Simulation summary

## zinc-blende InP (F-43m), P on In's site next to Si on In's site, charge +2, spin 1/2, about Cs symmetry
DD-PBE0 on HSE06 geometries results
net unpaired spin on all indium atoms combined: 0.10 electrons
net unpaired spin on all phosphorus atoms combined: 0.85 electrons
net unpaired spin on all silicon atoms combined: 0.05 electrons

## bixbyite indium oxide (No. 206), vanadium on the In site, 0 charge state, total spin 1, In site with 6 bonds to O averaging 2.19 Å, approximate point group C2
r2SCAN on HSE06 geometries results
net unpaired spin on all indium atoms combined: 0.04 electrons
net unpaired spin on all oxygen atoms combined: 0.09 electrons
net unpaired spin on all vanadium atoms combined: 1.87 electrons

## rutile tin dioxide (No. 136), In on the Sn site, q = 0, S = 1/2, approximate Cs symmetry
HSE06 hybrid DFT results
net unpaired spin on all indium atoms combined: 0.00 electrons
net unpaired spin on all oxygen atoms combined: 1.02 electrons
net unpaired spin on all tin atoms combined: -0.02 electrons